{"formula": "tetragonal P42/nmc HfO2 co-doped with Al on 3.12% of cation sites and F on 1.56% of anion sites", "case": "stress-free, one quasi-random Hf31AlO63F cell", "xc": "r2SCAN+rVV10", "remark": "not checked against measurements; the tetragonal cell is distorted, and is tetragonal only on average", "shortest edge of the pseudocubic cell [Å]": 5.048, "middle edge of the pseudocubic cell [Å]": 5.069, "longest edge of the pseudocubic cell [Å]": 5.192}
{"formula": "the reaction Ta(CH3)3Cl2* + H* → Ta(CH3)2Cl2* + CH4* on N-terminated ε-TaN(10-11)", "xc": "RPBE//rev-vdW-DF2", "remark": "this method puts whole depositions too far uphill", "reaction energy (each species adsorbed separately) [eV]": -0.28}
{"formula": "monoclinic HfO2", "sg": "P21/c", "case": "interstitial C, charge +4, C1 symmetry, local vibrational mode: the 3rd highest of 4", "xc": "HSE06 at r2SCAN's lattice", "remark": "its lab check passed, but had no case like this; the structure may be metastable in r2SCAN", "harmonic wavenumber [cm-1]": 1043}
{"formula": "SiH2Cl2 adsorbed on hydroxylated m-ZrO2(-111), 4.5 bridging OH nm⁻²", "case": "coverage 0.75 per nm², intact", "xc": "r2SCAN+rVV10", "remark": "not checked against measurements; at best metastable, as a reacted form is lower in r2SCAN+rVV10; a bond of the surface opens", "adsorption energy (negative if bound) [eV]": -1.85}
{"formula": "a Mo vacancy near the interface of h-BN on monolayer MoS2", "case": "3.1 Å into the monolayer MoS2 from interface 2, at a site bonded to 6 S", "xc": "TASK", "remark": "one site in one model; the carrier is trapped on other atoms nearby; not converged with the cell's size; a broken-symmetry spin state; the same calculation in HSE06 missed its lab check", "transition level above valence band of monolayer MoS2 (0/-1) [eV]": 0.76, "transition level above valence band of monolayer MoS2 (-1/-2) [eV]": 1.50}
{"formula": "the gas-phase dissociative ionization e⁻ + SiH(OH)2 → Si(OH)2 + H⁺ + 2 e⁻", "xc": "B2GP-PLYP-D3(BJ)//ωB97X-D3(BJ)", "remark": "not checked against measurements", "thermochemical threshold energy at 0 K [eV]": 15.29}
{"formula": "rocksalt titanium carbide", "sg": "Fm-3m, no. 225", "case": "Sn(Ti)", "xc": "r2SCAN meta-GGA", "remark": "not checked against measurements", "isotropic principal value of the elastic dipole (positive if it expands the crystal) [eV]": 10.5}
{"formula": "alpha-Al2O3", "sg": "R-3c", "case": "Be on Al's site, charge +3, Be relaxed off the site, no free-carrier scattering, 1e20 defects/cm³, 300 K, relaxation-time approximation", "xc": "HSE06 (partly with r2SCAN force constants) + T-matrix and Boltzmann transport", "remark": "the same calculation in r2SCAN missed its lab check on dopants that give free carriers; the defect's scattering is probably a little low", "phonon frequency (below which 50% of the heat is carried) [THz]": 3.9, "phonon mean free path (below which 50% of the heat is carried) [nm]": 53}
{"formula": "Pca2_1 Hf0.5Zr0.5O2 (111) slab in vacuum (5 cation layers)", "case": "polar axis c, Hf and Zr in alternate planes, with 1 × (Cl⁻ added on the positive face and H⁺ added on the negative face) per 45 Å² cell", "xc": "r2SCAN+rVV10", "remark": "not checked against measurements", "spacing between cation layers 1 and 2 (counted from the polarization's positive face) [Å]": 2.952, "spacing between cation layers 2 and 3 (counted from the polarization's positive face) [Å]": 2.944, "spacing between cation layers 3 and 4 (counted from the polarization's positive face) [Å]": 2.951, "spacing between cation layers 4 and 5 (counted from the polarization's positive face) [Å]": 2.937}
{"formula": "CHCCC adsorbed on Ru(0001)", "xc": "rev-vdW-DF2", "remark": "this method missed its lab check", "formation energy (against CH4(g) and H2(g)) [eV]": 4.98}
{"formula": "ruthenium monosilicide (RuSi)", "sg": "Pm-3m, no. 221", "case": "Si(i)", "xc": "r2SCAN + defect scattering theory", "remark": "not checked against measurements; may not be converged with the cell's size", "residual resistivity in the dilute limit [μΩ cm per at.%]": 18.1}
{"formula": "amorphous InGaZnO_x (In/Ga/Zn molar ratio 2/3/1)", "case": "O atom (bonded to 2 In, 1 Ga and 1 Zn; 3.45 Å from the defect) at interstitial H (charge +1; as a hydroxyl; nearest metals Ga at 2.4 Å, Zn at 2.8 Å, In at 2.8 Å, In at 3.4 Å and In at 3.5 Å)", "xc": "r2SCAN meta-GGA", "remark": "not checked against measurements; a learned potential made the glass; without the cell's charged background, about 0.2 eV higher per unit of positive charge; with the core hole its sign may differ", "initial-state O 1s binding-energy shift (relative to its element's mean in the defect-free film) [eV]": 0.99, "initial-state O 1s binding-energy shift (relative to the same atom without the defect) [eV]": 0.13}